First-principles data

1. cubic Ir1 Rh3 (space group Pm3̄m, #221), +1.5% [001] uniaxial strain: HSE06 hybrid DFT DOS near E_F (about ±0.2 eV) 0.890 states/eV per atom, average Fermi velocity 6.469 10⁵ m/s, E_strain 3.796 meV/atom, applied uniaxial stress (σ > 0 for tension) 5.932 GPa
2. SnGeS4 (space group P21): rev-vdW-DF2 directionally averaged hole effective mass (harmonic mean) 1.222 m_0, excess enthalpy over a mechanical mixture of P21 SnS₂ and P21 GeS₂ -17.10 meV/atom
3. trigonal F6 K1 Li1 Pt1 (space group P312, #149): DFT (PBEsol) bulk modulus K 28 GPa
4. MgPd2Au (space group C2/m): HSE06 hybrid DFT atomic volume 16 Å^3/atom
5. monoclinic Br4 In1 K1 Rb2 (space group P2/m, #10): DFT (PBEsol) Voigt–Reuss–Hill shear modulus 7.04 GPa, VRH Young's modulus 18.43 GPa, Poisson's ratio (Voigt–Reuss–Hill average) 0.308, v_L (polycrystal) 2.666 km s⁻¹, polycrystalline shear wave velocity 1.403 km s⁻¹
6. CuHg2InTe4 (space group Cm), +3.6% biaxial strain in the (010) plane: vdW-DF atomic volume 38 Å^3/atom
7. SrCaAuSb (space group F-43m): HSE06 hybrid DFT wavenumber of the lowest-lying optical phonon at the Brillouin zone centre (negative if imaginary) 47.00 cm⁻¹
8. tetragonal Ag2 S4 Sn1 Zn1 (space group I4̄2m, #121), (001) plane strained biaxially by +0.5%: DFT (PBEsol) (remark: without LO-TO splitting) highest-frequency Γ mode without LO–TO splitting 327 cm⁻¹
9. trigonal Be2 Ca1 P2 (space group P3̄m1, #164), lattice parameters set to SrBe₂P₂ values: DFT (PBEsol) calculated electronic band gap 0.7 eV
10. tetragonal Au4 La5 Y1 Zn2 (space group I4mm, #107): r2SCAN+SOC DOS near E_F (about ±0.4 eV) 0.787 states/eV per atom, excess enthalpy over a mechanical mixture of P4/mmm Y₃Au₂Zn and P4/mmm La₃Au₂Zn 6.365 meV/atom
11. orthorhombic Ag2 Ca1 (space group Imma, #74): r2SCAN meta-GGA resistivity ρ at 300 K 8 μΩ-cm
12. cubic Ca3 F8 Pb1 (space group Pm3̄m, #221), (001) plane strained biaxially by +1.6%: r2SCAN meta-GGA atomic volume 15 Å^3/atom
13. monoclinic Al3 Ga1 P3 Sb1 (space group Cm, #8), -2% [010] uniaxial strain: HSE06 hybrid DFT calculated lowest direct bandgap 0.878 eV, E_strain 3.541 meV/atom, applied uniaxial stress (σ > 0 for tension) -2.545 GPa
14. rhombohedral As1 F6 Tl1 (space group R3̄, #148): BEEF-vdW atomic volume 17 Å^3/atom
15. SnGe6Si (space group P3m1), at 1.5 GPa: GFN1-xTB (tight binding) wavenumber of the lowest-lying optical phonon at the Brillouin zone centre (negative if imaginary) 28.87 cm⁻¹
16. Pt3Zn (space group Fmmm): r2SCAN meta-GGA lattice parameter along the a axis 5.562 Å, b 5.573 Å, lattice constant c 7.678 Å, density 18.16 g/cm^3, mean distance to the closest neighbouring atom 2.749 Å, average distance from Zn to its 12 nearest neighbors 2.761 Å
17. rhombohedral Au1 C4 Cs3 N4 (space group R3c, #161): vdW-DF3-opt2 atomic volume 24 Å^3/atom
18. monoclinic Hf1 K2 Se4 Sn1 (space group P2/m, #10), [100]–[010] shear strain: +1.12%: SOGGA E_strain 0.335 meV/atom, τ 0.353 GPa
19. hexagonal Ga1 Sn2 Ti6 (space group P6̄2m, #189): r2SCAN meta-GGA lattice parameter along the a axis 7.264 Å, lattice constant c 3.575 Å, density 6.042 g/cm^3, mean distance to the closest neighbouring atom 2.688 Å
20. rhombohedral Al1 As7 Bi1 Ga7 (space group R3m, #160): GFN1-xTB (tight binding) atomic volume 25 Å^3/atom
21. rhombohedral Al3 La1 Pt4 (space group R3̄m, #166), (112̄0) plane strained biaxially by +0.75%: HSE06 hybrid DFT DOS near E_F (about ±0.2 eV) 0.235 states/eV per atom, E_strain 1.278 meV/atom, ⟨σ_∥⟩ (tension positive) 1.506 GPa
22. tetragonal As1 Cs1 Sr1 (space group P4/nmm, #129): BEEF-vdW ΔE_f -0.8 eV per atom
23. rhombohedral Ba1 O3 Pb1 (space group R3m, #160): LDA (VWN) DOS near E_F (about ±0.2 eV) 0.388 states/eV per atom
24. trigonal N4 Nb1 V1 Zr2 (space group P3m1, #156): DFT-LDA (remark: doubtful: the average over energy may be far from the value at the Fermi level itself, and can even change the other way) DOS near E_F (about ±0.2 eV) 0.418 states/eV per atom